Simulation summary

Q: What does HSE06 give for a tantalum-on-zirconium substitution (Ta(Zr)) in antiferroelectric lead(II) zirconate (with the pure elements as reservoirs) (remark: a hybrid suits this metal reservoir poorly; not checked against measurements)?
A: The formation energy with Fermi level in mid gap is 0.79 eV, the most stable charge with Fermi level in mid gap is 1 e and the formation energy with Fermi level at valence band top (charge +1) is -1.18 eV.

Q: What does r²SCAN+rVV10 with HSE06 band edges give for a lithium-on-arsenic substitution (Li(As)) in diarsenic triselenide (As2Se3) in C2/m, monoclinic (on the 4i site with 6 Se neighbours at a mean 2.68 Å, with the pure elements as reservoirs) (remark: not checked against measurements)?
A: The formation energy with Fermi level in mid gap is -1.78 eV and the most stable charge with Fermi level in mid gap is -2 e.

Q: What does r²SCAN with HSE06 band edges give for a niobium-on-zinc substitution (Nb(Zn)) in cubic zinc monosulfide (with the pure elements as reservoirs) (remark: not checked against measurements)?
A: The formation energy with Fermi level in mid gap is 1.39 eV and the most stable charge with Fermi level in mid gap is 1 e.

Q: What does HSE06 give for a zirconium-on-aluminum substitution (Zr(Al)) in ordered Ga0.5Al0.5Sb in P-4m2, tetragonal (an ordered alloy, with the pure elements as reservoirs) (remark: a hybrid suits this metal reservoir poorly; not checked against measurements)?
A: The formation energy with Fermi level in mid gap is 1.34 eV, the most stable charge with Fermi level in mid gap is 1 e, the formation energy with Fermi level at valence band top (charge +1) is 0.79 eV and the formation energy with Fermi level at valence band top (charge 0) is 1.38 eV.

Task: estimate the rev-vdW-DF2 with HSE06 band edges result for a cadmium-on-lead substitution (Cd(Pb)) in rock-salt lead monoselenide in Fm-3m, cubic (with the pure elements as reservoirs) (remark: not checked against measurements).
Answer: formation energy with Fermi level in mid gap 0.22 eV and most stable charge with Fermi level in mid gap 0.00 e

Q: What does r²SCAN with HSE06 band edges give for platinum at an interstitial site (Pt(i)) in ceria (ceric oxide) (with the pure elements as reservoirs) (remark: a lower state may be missing; not checked against measurements)?
A: The formation energy with Fermi level in mid gap is 3.29 eV and the most stable charge with Fermi level in mid gap is 2 e.

Q: What does rev-vdW-DF2 with HSE06 band edges give for a manganese-on-germanium substitution (Mn(Ge)) in rutile germanium(IV) oxide (with the pure elements as reservoirs) (remark: not checked against measurements)?
A: The formation energy with Fermi level in mid gap is -0.46 eV and the most stable charge with Fermi level in mid gap is 0.00 e.

Q: What does rev-vdW-DF2 with HSE06 band edges give for a selenium-on-oxygen substitution (Se(O)) in ferroelectric lithium metaniobate (with the pure elements as reservoirs) (remark: not checked against measurements)?
A: The formation energy with Fermi level in mid gap is 4.85 eV and the most stable charge with Fermi level in mid gap is 2 e.

Task: estimate the r²SCAN+rVV10 with HSE06 band edges result for lithium at an interstitial site (Li(i)) in stibnite diantimony trisulfide (with the pure elements as reservoirs) (remark: a lower state may be missing; not checked against measurements).
Answer: formation energy with Fermi level in mid gap -1.81 eV and most stable charge with Fermi level in mid gap 1 e

Q: What does r²SCAN+rVV10 with HSE06 band edges give for a tellurium-on-antimony substitution (Te(Sb)) in ordered AlSb0.75As0.25 in P-43m, cubic (an ordered alloy, with the pure elements as reservoirs) (remark: not checked against measurements)?
A: The formation energy with Fermi level in mid gap is -0.28 eV and the most stable charge with Fermi level in mid gap is 1 e.

Task: estimate the HSE06 result for Pt on Al's site in Ga3AlP4 in P-43m (an ordered alloy, with the pure elements as reservoirs) (remark: a lower state may be missing; a hybrid suits this metal reservoir poorly; not checked against measurements).
Answer: formation energy with Fermi level in mid gap 2.18 eV, most stable charge with Fermi level in mid gap -1 e, formation energy with Fermi level at valence band top (charge 0) 2.41 eV and formation energy with Fermi level at valence band top (charge -1) 3.32 eV

Q: What does rev-vdW-DF2 with HSE06 band edges give for a niobium-on-barium substitution (Nb(Ba)) in rhombohedral barium metatitanate (with the pure elements as reservoirs) (remark: not checked against measurements)?
A: The formation energy with Fermi level in mid gap is 1.81 eV and the most stable charge with Fermi level in mid gap is 3 e.

Task: estimate the r²SCAN+rVV10 with HSE06 band edges result for a barium-on-bismuth substitution (Ba(Bi)) in rhombohedral dibismuth triselenide (with the pure elements as reservoirs) (remark: not checked against measurements).
Answer: formation energy with Fermi level in mid gap -3.03 eV and most stable charge with Fermi level in mid gap -1 e

Q: What does r²SCAN with HSE06 band edges give for Pb on Ga's site in Ga7AlAs8 in F-43m (an ordered alloy, on the 4a site with 4 As neighbours at a mean 2.46 Å, with the pure elements as reservoirs) (remark: not checked against measurements)?
A: The formation energy with Fermi level in mid gap is 1.66 eV and the most stable charge with Fermi level in mid gap is 1 e.

Task: estimate the rev-vdW-DF2 with HSE06 band edges result for a silicon-on-cadmium substitution (Si(Cd)) in zinc-blende cadmium(II) telluride (with the pure elements as reservoirs) (remark: not checked against measurements).
Answer: formation energy with Fermi level in mid gap 1.91 eV and most stable charge with Fermi level in mid gap 2 e

Q: What does HSE06 give for a cadmium-on-magnesium substitution (Cd(Mg)) in ordered Mg0.5Zn0.5Se in P-4m2, tetragonal (an ordered alloy, with the pure elements as reservoirs) (remark: not checked against measurements)?
A: The formation energy with Fermi level in mid gap is 1.34 eV, the most stable charge with Fermi level in mid gap is 0.00 e and the formation energy with Fermi level at valence band top (charge 0) is 1.34 eV.

Q: What does r²SCAN+rVV10 with HSE06 band edges give for a rhenium-on-cadmium substitution (Re(Cd)) in cadmoselite (cadmium(II) selenide) (with the pure elements as reservoirs) (remark: not checked against measurements)?
A: The formation energy with Fermi level in mid gap is 3.98 eV and the most stable charge with Fermi level in mid gap is 1 e.

Task: estimate the HSE06 result for a boron-on-aluminum substitution (B(Al)) in ordered In0.25Al0.75As in P-43m, cubic (an ordered alloy, with the pure elements as reservoirs) (remark: not checked against measurements).
Answer: formation energy with Fermi level in mid gap 2.37 eV, most stable charge with Fermi level in mid gap 0.00 e and formation energy with Fermi level at valence band top (charge 0) 2.37 eV